Calculated properties

## AlN(101̄0) with one NH₂ on each top Al and one H on each top N, recoil ejection of Al(NH2) from the surface, kick along the outward normal to the group Al(NH2) as a whole, which has 3 Al-N bonds to the surface and whose Al lies 2.49 Å below the highest atom, 0.93 nm² cell at 0 K, one trajectory after a recoil of 17.25 eV
r2SCAN molecular dynamics results
normal translational energy of Al(NH₂) at t = 6.17 fs: 15.61 eV
normal translational energy of Al(NH₂) at t = 12.6 fs: 12.47 eV
normal translational energy of Al(NH₂) at t = 19.36 fs: 9.53 eV
normal translational energy of Al(NH₂) at t = 28.2 fs: 6.80 eV
normal translational energy of Al(NH₂) at t = 37.2 fs: 5.11 eV
normal translational energy of Al(NH₂) at t = 49.2 fs: 3.60 eV

## Al₃Sc (Pm3̄m, cubic), Ca dopant on an Al site, rich limits set by the pure elements or spontaneous vacancies, ignoring other compounds
optB86b-vdW on r2SCAN geometries results
remark: not checked against measurements
solution energy of Ca under Al-rich conditions, relative to bulk Ca: 1.82 eV
solution energy of Ca under Sc-rich conditions, relative to bulk Ca: 1.18 eV

## interstitial O near the SiO₂/4H-SiC interfaces on both polar faces (model 3), 5.6 Å into the 4H-SiC from interface 1, the Si face, (0001), of 4H-SiC against SiO2, bonded to 1 C + 2 Si at charge +2, bonded to 4 Si at charge -2
DFT-HSE06 results
remark: one site in one model; a charge may be bound only by the small cell; its depth differs with its charge; this method missed its lab check
effective correlation energy U (negative for negative-U behavior), charge state 0: 3.31 eV
effective correlation energy U (negative for negative-U behavior), charge state -1: -1.83 eV

## pristine RuAl(110), ordered monolayer of the carboxylic acid C7HF5O2 (R-COOH → RCOO* + ½ H2, R = pentafluorophenyl), 3.99 molecules per nm², 2 per cell
rev-vdW-DF2 results
remark: this kind of calculation missed its lab check; r2SCAN+rVV10's magnetism here may be an artefact; such tilts were far too large
avg. tail tilt vs. surface normal: 15.5 deg

## H-decorated N vacancy near the interface of Al₀.₂₅Ga₀.₇₅N grown pseudomorphically on GaN(0001), 1.0 Å into the Al0.25Ga0.75N from interface 1, the Ga face, (0001), of GaN against Al0.25Ga0.75N
DFT-HSE06 results
remark: one site in one model; the passivant doesn't stay bonded at the defect; this method missed its lab check
ε(+2/0) − E_VBM, GaN: 2.35 eV

## monoclinic HfO₂ (P2₁/c, monoclinic), S dopant on an O site paired with an Al dopant on a Hf site, charge 0, spin 1/2, on the O site with 3 Hf at a mean 2.08 Å, about C1 symmetry, nucleus: Hf with 6 O at 2.04 to 2.24 Å and 1 S at 2.71 Å, 2.71 Å from the atom with the most spin
PBEsol on HSE06 geometries results
remark: this charge is never the stable one; the isotropic part lacks core polarization
¹⁷⁷Hf Fermi contact hyperfine interaction: 35.2 MHz
¹⁷⁷Hf anisotropic hyperfine parameter b (A∥ = a + 2b): 7.36 MHz

## 4H-SiC, N dopant on a C site paired with C on the Si site, 4H polytype, charge 0, spin 1/2, on the hexagonal site of C and the quasi-cubic site of Si, about Cs symmetry, nucleus: Si with 4 C at 1.87 to 1.90 Å, 2.66 Å from the atom with the most spin, mean of 2 alike
DFT-HSE06 results
local spin population from Voronoi analysis: 0.036 electrons
spin-up minus spin-down s occupation in the atom's PAW sphere: 0.007 electrons
atomic p spin population ρ_p (PAW sphere): 0.008 electrons
integrated d spin density inside the atomic PAW sphere: 0.007 electrons

## AlH(CH₃)₂ on Al/Ir-terminated IrAl(110) in the presence of preadsorbed PF₃ (2.9 × 10¹⁴ cm⁻²), 1.02 nm² cell
r2SCAN+rVV10//rev-vdW-DF2 results
remark: the same calculation in rev-vdW-DF2 missed its lab check on clean surfaces; a bond is so stretched that an adsorbate may be little more than its pieces
chemisorption or physisorption energy (negative if bound): -3.08 eV

## m-HfO₂ (001) slab in vacuum (P21/c, 6 cation layers), 2×1 cell, bare, doped with 1 Ta for Hf and 1 N for O per 53 Å² cell, dopants in the second cation layer
r2SCAN+rVV10 results
remark: not checked against measurements
shortest Ta–N distance: 1.96 Å
mean change in the vectors of bonds distant from the dopant sites: 0.01 Å

## V_O defect in the TiN(001)–m-ZrO₂(010)–TiN(001) sandwich, 2.0 Å from the electrode's outer plane at interface 1, at a site bonded to 1 Ti + 2 Zr, 9.2×10¹³ per cm²
DFT-HSE06 results
remark: one site in one model; not checked against measurements
scavenging energy to move this site's O into the electrode (negative if favourable) (on an inner site of the electrode's N in its middle plane, which is pushed towards the interface or into it): 7.53 eV

## zinc-blende InP (F-43m), interstitial In, in its lowest form at each charge
DFT-HSE06 results
ΔE^f (q = +3, E_F = E_v, hydrostatic, ΔV/V_0 = -1.5%): 223 meV
ΔE^f (q = +3, E_F = E_v, hydrostatic, ΔV/V_0 = +1.5%): -215 meV
change in defect formation energy at -2% biaxial strain in the (001) plane for charge state +3, with the Fermi level at the VBM: 496 meV
change in defect formation energy at +2% biaxial strain in the (001) plane for charge state +3, with the Fermi level at the VBM: 109 meV
change in defect formation energy at -1% strain under uniaxial stress along [110], charge state +3, Fermi level at the VBM: 221 meV
change in defect formation energy at +1% strain under uniaxial stress along [110], charge state +3, Fermi level at the VBM: 29 meV

## alpha-Al₂O₃ (R3̄c, rhombohedral), Co dopant on an Al site, charge +1, spin 1/2, about C3 symmetry, nucleus: Co with 6 O at 1.86 to 1.90 Å, part of the defect and with the most spin
DFT-HSE06 results
remark: not checked against measurements
C_Q(⁵⁹Co): 148 MHz
nuclear quadrupole coupling asymmetry η: 0.00

## SiH₃CH₃* dissociation to CH₃* and SiH₃* on the Si-terminated NbSi₂(101̄2) surface at a precoverage of 16.9 Nb nm⁻², 1.53 nm² cell
optB88-vdW//rev-vdW-DF2 results
remark: the same calculation in rev-vdW-DF2 missed its lab check on clean surfaces' barriers; the surface itself rearranges; the layer rearranges into a lower form than its reference; the layer is metastable; only an estimate, as no saddle converged
apparent activation barrier, referenced to the gas-phase reactant: -1.62 eV

## rupture of the B–O bond of B(OH)F-OSi(OH)₃ (a molecular model of borosilicate glass) by the H₂PO₄⁻ anion in water, 3 further explicit waters, etchant at 1 mol/L, associative path
r2SCAN-D4/SMD//B3LYP-D4 results
remark: this method missed its lab check
effective activation Gibbs energy at 25 °C (maximum rise above the lowest preceding minimum, reactants included): 38.6 kJ mol⁻¹
common logarithm of the transition-state theory (TST) rate per bond per second in 1 molar etchant at 25 °C: 6.0

## rhombohedral LiNbO₃ (R3c, rhombohedral), Cl interstitial defect
DD-RSH-CAM results
remark: a lower state may be missing; the guest may have taken a host atom's site; a further charge may be stable; this method missed its lab check
most positive thermodynamically stable charge state: 5 e

## Ga dangling bond back-bonded to three N atoms near the interface of Si₃N₄ on the polar faces of GaN, 0.6 Å into the GaN from interface 1, the Ga face, (0001), of GaN against Si3N4, total charge 0, reaction: Ga• + HF → Ga-F + H
LC-ωPBE results
remark: one path at one site in one model; the released atom ends up bonded, not free; an end point may not be fully relaxed; the start is hardly a minimum; the climb out of an intermediate well exceeds this barrier; more than one step, with one saddle converged; not checked against measurements
E_a,fwd: 0.06 eV

## gas-phase dissociative ionization e⁻ + ScCl3(NMe3) → ScCl2(NMe3) + Cl⁺ + 2 e⁻
PBE0-D3(BJ)//ωB97X-D3(BJ) results
remark: not checked against measurements
minimum energy thermochemically required for the reaction at 0 K: 18.31 eV

## orthorhombic Hf₀.₅Zr₀.₅O₂ film between (001)-oriented tungsten electrodes, with 6.0 extra oxygen atoms per square nanometer, added O atom (bonded to 2 Zr at 2.04 to 2.06 Å and 1 W at 2.07 Å; 1.9 Å into the orthorhombic Hf0.5Zr0.5O2 from the electrode's outer plane that the polarization points towards) at interstitial O (1.9 Å into the orthorhombic Hf0.5Zr0.5O2 from the electrode's outer plane that the polarization points towards) in a stack
LAK ΔSCF on r2SCAN geometries results
remark: atoms' shifts narrowly missed their lab check; one small model of the interface; the stack has a lower, rebuilt form; includes a wider rearrangement of the stack; the oxide's binding energies are probably too high
O 1s core-electron binding energy (CEBE) from the Fermi level, with one-line calibration to experiment: 530.05 eV

## zinc-blende GaAs (F-43m), O on As's site next to Si on As's site, charge 0, Cs symmetry
DFT-r2SCAN results
O–Ga separation averaged over 3 neighbours of the defect's oxygen atom (64-site supercell, single-k-point sampling): 2.026 Å
Si–Ga separation averaged over 4 neighbours of the defect's silicon atom (64-site supercell, single-k-point sampling): 2.370 Å
total spin magnetic moment: 0 μB

## HCHO on O-precovered Mo(110) (10.7 O/nm²), 1.12 nm² cell
r2SCAN+rVV10//rev-vdW-DF2 results
remark: the same calculation in rev-vdW-DF2 missed its lab check on clean surfaces; the layer has a lower arrangement that the search missed
chemisorption or physisorption energy (negative if bound): -2.27 eV

## Si(100)-(2×1), with one F on each dimer atom, F atom (bonded to Si of the surface) of reacted hexafluorobutadiene (split into C4F5 (on Si) and F (on Si)), coverage 0.85 per nm²
r2SCAN ΔSCF on r2SCAN+rVV10 geometries results
remark: its lab check passed, but had no case like this; other products may be lower
BE(F 1s) relative to E_vac of the surface prior to adsorption (single-line experimental calibration): 692.32 eV

## Al on Ga's site near the interface of Al2O3 on GaN(0001), 6.1 Å into the GaN from interface 1, the Ga face, (0001), of GaN against Al2O3, at a site bonded to 4 N
DFT-HSE06 results
remark: one site in one model; shallow levels aren't counted
equilibrium defect charge state across the full band gap of GaN: 0.00 e

## non-centrosymmetric orthorhombic Pca21 HfO₂ with S on 6.25% of the anion positions, stress-free, Hf32O60S4 cell, lowest unconstrained path found for polarization reversal in 32 formula units
DFT (LDA) results
remark: not checked against measurements
transition-state energy for polarization switching, relative to the initial polar state: 30.0 meV per formula unit

## reaction Rh(CH2CHCHCH2)(Cp)* → Rh(Cp)* + CH2CHCHCH2* on Rh(111) precovered with 7.6 CO per nm², 1.57 nm² cell
RPBE//rev-vdW-DF2 results
remark: an adsorbate's ring lies on the surface, and has nearly left its metal; a lower path may have been missed; DFT didn't follow the whole path; the reactant is unbound in this method, so this means little
transition-state energy relative to the adsorbed reactant: 1.08 eV

## amorphous indium zinc oxide with an atomic In:Zn ratio of 1:5, O atom (bonded to 4 Zn; 3.09 Å from the defect) at an O vacancy with one H 2.2 Å away (charge -1; as H on metal; the missing O was bonded to 4 Zn; the metals nearest to the vacant site are Zn at 1.6 Å, Zn at 1.6 Å, Zn at 1.9 Å, Zn at 2.3 Å and Zn at 3.4 Å)
LAK on r2SCAN geometries results
remark: such values missed their lab check; a learned potential made the glass; it may ionize in a larger cell; metals trap two of the electrons, and in HSE06 such forms are almost never as stable as charge +1
NQCC C_Q for ¹⁷O: 1.68 MHz

## cubic BAs (F4̄3m, cubic), missing B atom paired with a Si dopant on an As site, in its lowest form at each charge
DD-r2SCAN results
remark: not checked against measurements
P_min (q = -1, E_F at VBM), lowest principal value of the elastic dipole tensor P_ij (P > 0 for expansion): -10.7 eV
intermediate principal double-force moment of the defect (elastic dipole, positive = expansive), charge -1, Fermi level at the top of the valence band: -3.4 eV
maximum eigenvalue of the elastic dipole tensor P_ij for q = -1 and E_F = E_VBM (positive = expansive): 5.4 eV

## dmap (1-dimethylamino-2-propoxide) elimination step Al(dmap)I2* → AlI₂* + dmap* on Al-terminated NiAl(100), dmap: 1-dimethylamino-2-propoxide
harmonic transition-state theory on r2SCAN+rVV10//rev-vdW-DF2 results
remark: the same calculation in rev-vdW-DF2 missed its lab check on barriers; an adsorbate has partly split; close to its periodic image, so may depend on the cell's size
300 °C reverse rate constant per site at unit coverages, log10(k/s⁻¹): 7.0

## rutile (TiO₂), missing O atom paired with a Mg dopant on a Ti site, charge -1, spin 1/2, about C1 symmetry, nucleus: Ti with 6 O at 1.91 to 2.03 Å, 3.53 Å from the atom with the most spin, mean of 2 alike
r2SCAN on HSE06 geometries results
remark: hardly checked against measurements for such a metal; the orbital term is left out, and may be large; in a test radical the isotropic part was over 25% off the all-electron value
axial component of the ⁴⁷Ti hyperfine tensor, (A∥ − a_iso)/2: -0.38 MHz

## adsorbate-free InN(101̄0), neutral Ge atom on In's site, 1.61 nm² cell
RPBE//r2SCAN+rVV10 results
remark: r2SCAN+rVV10 missed its lab check
surface segregation energy from the 6th atomic layer, negative if favorable: -0.09 eV
segregation energy, 6th atomic layer → 2nd atomic layer (negative = favourable): -0.65 eV
energy change on moving the atom from the sixth layer to the third layer: 0.01 eV
energy of the atom in the fourth layer relative to the sixth layer: -0.13 eV

## β-ZrF4(100) with one added ZrF4 unit, reaction Zr* + 4 F* + 4 CF3COOH(g) → Zr(CF3COO)4(g) + 4 HF(g) at the added Zr atom (originally bonded to 6 F), 1.54 nm² cell
ωB97M-V//r2SCAN+rVV10 results
remark: r2SCAN+rVV10 missed its lab check on which materials etch
overall ΔE per removed atom: 2.76 eV

## Ge(111), with one H on each top Ge atom, ordered monolayer of the alkene C10H20 (Ge-H* + R-CH=CH2 → Ge-CH2CH2R*, R = octyl), 3.61 molecules per nm², 1 per cell
rev-vdW-DF2 results
remark: not checked against measurements
monolayer formation energy per molecule from the uncoated substrate and the vapor (negative values favorable): -1.92 eV
reaction energy per unit area relative to the uncoated surface and gas-phase molecules (negative = favorable): -6.9 eV/nm²

## HfZrO4 (Pc), W on Hf's site, polar orthorhombic phase, Hf and Zr in alternate (001) planes, charge +1, spin 1/2, about C1 symmetry, nucleus: Zr with 7 O at 2.02 to 2.27 Å, 3.42 Å from the atom with the most spin
DD-PBE0 on HSE06 geometries results
remark: not checked against measurements; the sign means little, as η is near 1
e²qQ/h (⁹¹Zr): 24.8 MHz